DFT results

Formula, Symmetry, Case, Theory, Remark, Result
Ba2BiCdP, "Cmc21, No. 36", -, PBEsol, doubtful: the gap is so narrow that the bands may be inverted, effective mass of electrons 0.09 mₑ
C4CrMoSi2, "P3m1, No. 156", on the lattice of NbMoSi2C4, r²SCAN, -, electronic DOS in a window of about ±0.4 eV centered on the Fermi energy 0.253 states/eV per atom; spin polarization around the Fermi energy 8.63 %; largest on-site spin moment 2.285 μ_B
Al5PAs2Sb2, I-4m2, -, rSCAN, -, effective mass of electrons 0.23 mₑ
C3H20N4O10, "Fmm2, No. 42", at 3 GPa, r2SCAN+D3(BJ), -, longest O–neighbour distance in the first coordination sphere 1.285 Å; relative change in volume ΔV/V_0 -8.075 %
wurtzite ZnO, P63mc, -, PBEsol, -, minimum optical phonon frequency ω_min at the Γ point (imaginary modes negative) 94.61 cm^-1
TiAg, Pm-3m, -, SCAN, doubtful, magnetic moment per atom 0.62 μ_B/atom
Cd3HgSe4, "Pm, No. 6", -2.4% biaxial strain in the (100) plane, PET-MAD-S 1.6 (machine-learned potential), -, average volume per atom 28.3 Å^3/atom
Al3Ga3InSb7, "R3m, No. 160", -, r²SCAN, -, transverse acoustic velocity v_T in polycrystalline form 2.515 km/s; Debye characteristic temperature from elastic data 267.6 K
Ba2CdO3, "I4/mmm, No. 139", -, MS2, -, effective mass of electrons 0.39 mₑ
WAs, Cmcm, -1.5% biaxial strain in the (001) plane, PBEsol, -, electronic DOS in a window of about ±0.4 eV centered on the Fermi energy 0.584 states/eV per atom; total energy per atom referenced to zero strain 6.760 meV/atom; mean in-plane stress σ_∥ (positive = tensile) -4.365 GPa
Fe8Mn4NiPd, "C2, No. 5", -, r²SCAN, doubtful: it includes the strain energy of another functional's geometry, heat of formation 0.31 eV/atom
CaCu2O3, "Pmmn, No. 59", +1.5% uniaxial strain along [100], PBEsol+DMFT, -, largest local d moment surviving at long times in the paramagnet 0.823 μ_B; maximum instantaneous local moment of a d shell 0.930 μ_B
C10H22MnN4O16P4, P-1, at 2.5 GPa, rVV10, doubtful, effective mass of electrons 5.85 mₑ
CrCsP2S7, "C2, No. 5", -, HSE06, -, magnetic moment per atom 0.27 μ_B/atom
C2HfTa, "C2/m, No. 12", -, LDA, -, electronic DOS in a window of about ±0.4 eV centered on the Fermi energy 0.268 states/eV per atom
AgFe2SbTe4, "Aem2, No. 39", "+2.4% biaxial strain in the (001) plane, other dimensions held", r²SCAN, doubtful: it relaxed to a cell whose proportions differ from the given one's by over 8%, largest on-site spin moment 3.360 μ_B; total energy per atom referenced to zero strain 8.745 meV/atom; mean in-plane stress σ_∥ (positive = tensile) 1.777 GPa
GeO8S2Sr, "R-3m, No. 166", -, MACE-MPA-0 (machine-learned potential), -, minimum optical phonon frequency ω_min at the Γ point (imaginary modes negative) -76.11 cm^-1
AlCu6Ti5, "Immm, No. 71", -, EAM (force field), doubtful: it relaxed to a cell whose proportions differ from the given one's by over 8%, average volume per atom 14.7 Å^3/atom
AlIr5, "P4/mmm, No. 123", -, r²SCAN, -, electronic DOS in a window of about ±0.2 eV centered on the Fermi energy 1.032 states/eV per atom
CoGeOS, "P4/nmm, No. 129", -, vdW-DF3-opt2, -, average volume per atom 16.8 Å^3/atom
CsH2O8P2Sc, "P21/c, No. 14", +4.5% uniaxial strain along [100], r2SCAN+D3(BJ), -, ε_s 8.2
AlPSSi, "P3m1, No. 156", -, LDA, -, single-crystal elastic constant C13 13.47 GPa; single-crystal elastic constant C33 30.00 GPa; single-crystal elastic constant C44 8.30 GPa; ν (Hill average) 0.246
Cd6S3SeTe2, "Cm, No. 8", -, PET-MAD-S 1.6 (machine-learned potential), -, average volume per atom 29.0 Å^3/atom
Cs2HKO8S2, "C2/m, No. 12", -, PBEsol, -, isotropic shear modulus μ (Hill approximation) 9.20 GPa; Young's modulus (Voigt–Reuss–Hill average) 23.75 GPa; ν (Hill average) 0.291; isotropic aggregate V_P 2.987 km/s; transverse acoustic velocity v_T in polycrystalline form 1.622 km/s